Computed values

- (010) Cu₂SiSeS₂ surface (space group Imm2, orthorhombic): r2SCAN surface energy σ 0.4 J/m²
- Zr2Al3 (space group Fdd2), (120) surface: r²SCAN+rVV10 surface energy σ 2.0 J/m²
- (011) Sc₂Pt₃Si₅ surface (space group Ibam, orthorhombic): r2SCAN surface energy σ 1.3 J/m²
- (112̄) CaAgZn surface (space group C2/m, monoclinic): r²SCAN+rVV10 surface energy σ 0.9 J/m²
- (210) KVMoO₆ surface (space group Pnma, orthorhombic): r2SCAN surface energy σ 0.4 J/m²
- (101) TiSi2-type titanium digermanide surface: r²SCAN+rVV10 surface energy σ 1.7 J/m²
- ilmenite-type ZnTiO3 (space group R-3), (10-17) surface: r²SCAN+rVV10 surface energy σ 1.1 J/m²
- (101̄2) Ti₄SiN₂ surface (space group P6₃/mmc, hexagonal): r2SCAN surface energy σ 2.0 J/m²
- (130) BaGa₂O₃S surface (space group Imm2, orthorhombic): r2SCAN surface energy σ 1.1 J/m²
- RbAlTi3O8 (space group Cm), (100) surface: r2SCAN surface energy σ 0.6 J/m²
- (312) Ag₂CuAsSe₄ surface (space group I4̄2m, tetragonal): r²SCAN+rVV10 surface energy σ 0.4 J/m²
- (116) GaSn₂Sb surface (space group I4̄2d, tetragonal): r²SCAN+rVV10 surface energy σ 0.7 J/m²